DFT results

According to r²SCAN+D3(BJ)-ATM, Cd1 F4 Rb2 (I4/mmm, no. 139) (+1.6% (001) biaxial strain, out-of-plane dimension fixed) has a strain energy Es of 3.130 meV per atom and an average in-plane stress (tensile positive) of 1.559 GPa. At the r²SCAN+rVV10 level, 1T-HfS2 (P-3m1) (+1.5% shear strain between [1-100] and [11-20]) shows a strain energy Es of 0.975 meV per atom and a tangential stress of 0.931 GPa. At the PET-MAD-S 1.6 (machine-learned potential) level, ordered Mg0.4Cd0.6S0.2Se0.8 (R3m, no. 160) (-0.75% biaxial strain parallel to (0001)) shows a strain energy Es of 0.846 meV per atom and an average in-plane stress (tensile positive) of -0.671 GPa. At the PET-OMAD-S (machine-learned potential) level, Mg2 O3 Zn1 (P-6m2, no. 187) (+2% biaxial strain parallel to (0001)) shows a strain energy Es of 6.205 meV per atom and an average in-plane stress (tensile positive) of 4.261 GPa. At the hybrid DFT (HSE06) level, Sn3Si2 (Imm2) (-0.5% uniaxial strain along [010]) shows a strain energy Es of 0.233 meV per atom and a stress along the uniaxial loading direction (positive for tension) of -0.520 GPa. At the SevenNet-0 (machine-learned potential) level, As1 In6 P4 Sb1 (Cm, no. 8) (-3% biaxial strain parallel to (010)) shows a strain energy Es of 12.47 meV per atom and an average in-plane stress (tensile positive) of -2.307 GPa. According to DFT (r2SCAN), Br2 Cl1 H1 K4 (P2/m, no. 10) (+2.25% (001) biaxial strain, out-of-plane dimension fixed) has a strain energy Es of 3.421 meV per atom and an average in-plane stress (tensile positive) of 0.725 GPa. According to vdW-DF2, ordered Hf0.5Zr0.5S1.5Te0.5 (Cm, no. 8) (+0.75% biaxial strain parallel to (100)) has a strain energy Es of 1.014 meV per atom and an average in-plane stress (tensile positive) of 0.859 GPa. According to r²SCAN+rVV10, mercury(II) cyanamide (HgCN2) (P21/c, no. 14) (-3% biaxial strain parallel to (010)) has a strain energy Es of 6.630 meV per atom and an average in-plane stress (tensile positive) of -2.485 GPa. According to r²SCAN+D3(BJ), Al1 As1 Se1 Si1 (P3m1, no. 156) (uniaxially strained by -1% along [11-20]) has a strain energy Es of 0.874 meV per atom and a stress along the uniaxial loading direction (positive for tension) of -1.179 GPa. According to PET-OMAD-S (machine-learned potential), Au1 Mg1 Se4 Zn2 (I-42m, no. 121) (-1.2% biaxial strain parallel to (001)) has a strain energy Es of 0.884 meV per atom and an average in-plane stress (tensile positive) of -0.509 GPa. According to PET-OMAD-S+D3(BJ) (machine-learned potential), LN-type zinc metatitanate (uniaxially strained by -1.5% along [0001]) has a strain energy Es of 1.379 meV per atom and a stress along the uniaxial loading direction (positive for tension) of -2.914 GPa. According to MACE-MPA-0 (machine-learned potential), alpha-Ti (P63/mmc) (-0.5% uniaxial strain along [11-20]) has a strain energy Es of 0.101 meV per atom and a stress along the uniaxial loading direction (positive for tension) of -0.373 GPa. At the EAM (force field) level, Ag3 Cu1 Ti2 (P-6m2, no. 187) (-0.75% biaxial strain parallel to (11-20)) shows a strain energy Es of 1.077 meV per atom and an average in-plane stress (tensile positive) of -1.385 GPa. According to PET-OMat-S (machine-learned potential), europium dicarbide (EuC2) (I4/mmm, no. 139) (+2% biaxial strain parallel to (001)) has a strain energy Es of 6.026 meV per atom and an average in-plane stress (tensile positive) of 2.774 GPa. At the DFT (PBEsol) level, Ag2 S4 Si1 Zn1 (Pc, no. 7) (+3% (010) biaxial strain, out-of-plane dimension fixed) shows a strain energy Es of 17.50 meV per atom and an average in-plane stress (tensile positive) of 4.300 GPa. At the PET-OMat-S (machine-learned potential) level, V1 W1 (Fd-3m, no. 227) (-0.75% biaxial strain parallel to (111)) shows a strain energy Es of 1.216 meV per atom and an average in-plane stress (tensile positive) of -1.748 GPa. According to DFT (r2SCAN), Ga4P2AsSb (P3m1) (-1% uniaxial strain along [1-100]) has a strain energy Es of 0.746 meV per atom and a stress along the uniaxial loading direction (positive for tension) of -1.151 GPa. At the DFT (r2SCAN) level, cubic barium disilicide (-2% biaxial strain parallel to (111)) shows a strain energy Es of 8.979 meV per atom and an average in-plane stress (tensile positive) of -2.927 GPa. According to DFT (PBEsol), MgZnO2 (R3m) (-4.5% uniaxial strain along [11-20], other dimensions held) has a strain energy Es of 17.25 meV per atom and a stress along the uniaxial loading direction (positive for tension) of -10.26 GPa. According to DFT (r2SCAN), Ca2 S4 Th1 (Cmmm, no. 65) (uniaxially strained by -4.5% along [001]) has a strain energy Es of 16.90 meV per atom and a stress along the uniaxial loading direction (positive for tension) of -4.373 GPa. At the PET-OMAD-S (machine-learned potential) level, Al1 Si2 Y2 (Immm, no. 71) (+0.5% biaxial strain parallel to (001)) shows a strain energy Es of 0.551 meV per atom and an average in-plane stress (tensile positive) of 0.884 GPa. According to rVV10, H2 Hf1 Se1 (R-3m, no. 166) (-2% biaxial strain parallel to (0001)) has a strain energy Es of 7.964 meV per atom and an average in-plane stress (tensile positive) of -5.038 GPa. At the r²SCAN+D4 level, ordered Cd0.4Hg0.4Zn0.2S (R3m, no. 160) (-1.5% biaxial strain parallel to (0001)) shows a strain energy Es of 3.242 meV per atom and an average in-plane stress (tensile positive) of -1.438 GPa.